Calculated properties

ωB97M(2) with measured sublimation enthalpies run on iridium deposition via Ir(CH₂CHCH₂)₃(g) + 9 HCOOH(g) → Ir(s) + 18 CO(g) + 33/2 H₂(g) (remark: the same calculation in ωB97M-V missed its lab check) finished: enthalpy of reaction at 298 K = 13.16 eV
CCSD(T) with measured sublimation enthalpies and rev-vdW-DF2's formation energy of the solid run on the reaction NbH3Cp2(g) + 2 SiHCl3(g) + 11/6 H2(g) → NbSi2(s) + CpH(g) + 5/3 CH3CCH(g) + 6 HCl(g) finished: enthalpy of reaction at 298 K = 5.58 eV
ωB97M(2) with measured sublimation enthalpies run on the reaction RuOF4(g) + 2 H2O(g) → Ru(s) + 3/2 O2(g) + 4 HF(g) (remark: the same calculation in ωB97M-V missed its lab check) finished: enthalpy of reaction at 298 K = 1.68 eV
ωB97M-V with measured sublimation enthalpies and rev-vdW-DF2's formation energy of the solid run on the reaction Co(iPr-dad)2(g) + 2 SiH2Cl2(g) → CoSi2(s) + 2 CH3CH(CH3)NCCHNC(CH3)CH3(g) + 2 H2(g) + 4 HCl(g), iPr-dad: 1,4-diisopropyl-1,4-diazabutadiene (remark: this method missed its lab check) finished: enthalpy of reaction at 298 K = 5.02 eV
ωB97M(2) with measured sublimation enthalpies run on the reaction 2 MoOF4(g) + 3/4 Si2H6(g) → Mo(s) + MoO2F2(g) + 3/2 SiF4(g) + 9/4 H2(g) (remark: the same calculation in ωB97M-V missed its lab check) finished: enthalpy of reaction at 298 K = -7.50 eV
CCSD(T) with measured sublimation enthalpies and rev-vdW-DF2's formation energy of the solid run on reaction 2 Ni(PF3)4(g) + SiHCl3(g) + H2(g) → Ni2Si(s) + 8 PF3(g) + 3 HCl(g) finished: enthalpy of reaction at 298 K = 4.22 eV
CCSD(T) with measured sublimation enthalpies and rev-vdW-DF2's formation energy of the solid run on reaction Ru(acac)2(CO)2(g) + SiH3N(CH3)2(g) → RuSi(s) + 4/5 CH2CCCCH2(g) + CH3NCH2(g) + 2 CH3CHO(g) + 4 CO(g) + 17/5 H2(g), acac: acetylacetonate finished: enthalpy of reaction at 298 K = 6.82 eV
CCSD(T) with measured sublimation enthalpies and rev-vdW-DF2's formation energy of the solid run on reaction Ni(tmeda)Cl2(g) + 2 SiH3N(CH3)2(g) → NiSi(s) + tmeda(g) + 2 CH3NCH2(g) + SiCl2(g) + 4 H2(g), tmeda: tetramethylethylenediamine finished: enthalpy of reaction at 298 K = 2.89 eV
ωB97M(2) with measured sublimation enthalpies and rev-vdW-DF2's formation energy of the solid run on conversion of Mo(CO)₆(g) + Si₂H₆(g) into MoSi₂(s) + 6 CO(g) + 3 H₂(g) (remark: the same calculation in ωB97M-V missed its lab check) finished: enthalpy of reaction at 298 K = 1.05 eV
ωB97M(2) with measured sublimation enthalpies run on reaction Co(Me-amd)2(g) → Co(s) + 2 CH3CN(g) + C2H4(g) + 2 HCN(g) + 3 H2(g), Me-amd: N,N'-dimethylacetamidinate (remark: the same calculation in ωB97M-V missed its lab check) finished: enthalpy of reaction at 298 K = 3.56 eV
ωB97M(2) with measured sublimation enthalpies run on the reaction AlH3(N(CH3)3)(g) + 1/2 [RhCl(CO)2]2(g) → Rh(s) + AlCl(g) + N(CH3)3(g) + 2 CO(g) + 3/2 H2(g) (remark: the same calculation in ωB97M-V missed its lab check) finished: enthalpy of reaction at 298 K = 1.63 eV
ωB97M-V with measured sublimation enthalpies and rev-vdW-DF2's formation energy of the solid run on net ALD reaction TiF₄(g) + 4 SiH₂I₂(g) → TiSi₂(s) + 4 I2(g) + 4 H₂(g) + 2 SiF₂(g) (remark: this method missed its lab check) finished: enthalpy of reaction at 298 K = 6.34 eV
ωB97M(2) with measured sublimation enthalpies and rev-vdW-DF2's formation energy of the solid run on reaction Ta(N(CH3)2)5(g) + Si2Cl6(g) + 1/2 H2(g) → TaSi2(s) + 5 HCN(g) + 5 CH4(g) + 6 HCl(g) (remark: the same calculation in ωB97M-V missed its lab check) finished: enthalpy of reaction at 298 K = 8.26 eV
ωB97M-V with measured sublimation enthalpies and rev-vdW-DF2's formation energy of the solid run on reaction 7/6 Al(CH3)3(g) + TiI4(g) → TiAl(s) + 1/6 AlI3(g) + 7/2 CH3I(g) (remark: this method missed its lab check) finished: enthalpy of reaction at 298 K = 2.26 eV
ωB97M(2) with measured sublimation enthalpies and rev-vdW-DF2's formation energy of the solid run on the reaction 3 MoCl4(g) + 1/2 Si2Cl6(g) + 15/2 H2(g) → Mo3Si(s) + 15 HCl(g) (remark: the same calculation in ωB97M-V missed its lab check) finished: enthalpy of reaction at 298 K = -0.22 eV
CCSD(T) with measured sublimation enthalpies and rev-vdW-DF2's formation energy of the solid run on reaction 3 Ir(CH2CHCH2)3(g) + 5 SiH4(g) → Ir3Si5(s) + 9 CH3CHCH2(g) + 11/2 H2(g) finished: enthalpy of reaction at 298 K = -11.62 eV
ωB97M(2) with measured sublimation enthalpies and rev-vdW-DF2's formation energy of the solid run on the reaction Cu(P(CH3)3)(acac)(g) + 3 Al(C2H5)3(g) → CuAl2(s) + Al(C2H5)2(acac)(g) + P(CH3)3(g) + 7 C2H4(g) + 7/2 H2(g), acac: acetylacetonate (remark: the same calculation in ωB97M-V missed its lab check) finished: enthalpy of reaction at 298 K = 3.30 eV
ωB97M-V with measured sublimation enthalpies and rev-vdW-DF2's formation energy of the solid run on the reaction [RhCl(CO)2]2(g) + SiHCl3(g) + 2 H2(g) → Rh2Si(s) + 4 CO(g) + 5 HCl(g) (remark: this method missed its lab check) finished: enthalpy of reaction at 298 K = 1.22 eV
ωB97M-V with measured sublimation enthalpies and rev-vdW-DF2's formation energy of the solid run on reaction WOF4(g) + 4 SiH3CH3(g) → WSi2(s) + 2 SiF2(g) + CO(g) + 15/2 H2(g) + 3 CH3(g) (remark: this method missed its lab check) finished: enthalpy of reaction at 298 K = 6.03 eV
CCSD(T) with measured sublimation enthalpies and rev-vdW-DF2's formation energy of the solid run on reaction RhH(PF3)4(g) + 2 Al(CH3)2Cl(g) → RhAl(s) + Al(CH3)Cl2(g) + 4 PF3(g) + 2 CH3(g) + CH4(g) finished: enthalpy of reaction at 298 K = 2.72 eV
ωB97M-V with measured sublimation enthalpies and rev-vdW-DF2's formation energy of the solid run on reaction 13/2 [Al(N(CH3)2)3]2(g) + 12 Ti(CH3)Cl3(g) → Ti3Al(s) + 12 Al(N(CH3)2)2(CH3)(g) + 9 TiCl4(g) + 15/2 HN(CH3)2(g) + 15/2 CH3NCH2(g) (remark: this method missed its lab check) finished: enthalpy of reaction at 298 K = 23.94 eV
ωB97M(2) with measured sublimation enthalpies and rev-vdW-DF2's formation energy of the solid run on the reaction 3 RhCl(PF3)2(g) + 11/2 SiH3CH3(g) → Rh3Si4(s) + 6 PF3(g) + 3/2 SiCl2(g) + 33/4 H2(g) + 11/2 CH3(g) (remark: the same calculation in ωB97M-V missed its lab check) finished: enthalpy of reaction at 298 K = 5.50 eV
CCSD(T) with measured sublimation enthalpies and rev-vdW-DF2's formation energy of the solid run on reaction 2 Ru(dmbd)(CO)3(g) + 6 SiH3Cl(g) → Ru2Si3(s) + 3 SiCl2(g) + 6 C2H2(g) + 6 CO(g) + 13 H2(g), dmbd: 2,3-dimethylbutadiene finished: enthalpy of reaction at 298 K = 17.63 eV
ωB97M(2) with measured sublimation enthalpies and rev-vdW-DF2's formation energy of the solid run on reaction Ni(tmeda)Cl2(g) + 8 SiH2Cl2(g) → NiSi2(s) + tmeda(g) + 6 SiHCl3(g) + 5 H2(g), tmeda: tetramethylethylenediamine (remark: the same calculation in ωB97M-V missed its lab check) finished: enthalpy of reaction at 298 K = -1.78 eV
ωB97M-V with measured sublimation enthalpies and rev-vdW-DF2's formation energy of the solid run on reaction IrCp(CO)2(g) + 2 Al(CH3)3(g) → IrAl(s) + Al(CH3)2Cp(g) + C2H4(g) + 2 CO(g) + 2 CH4(g) (remark: this method missed its lab check) finished: enthalpy of reaction at 298 K = -1.52 eV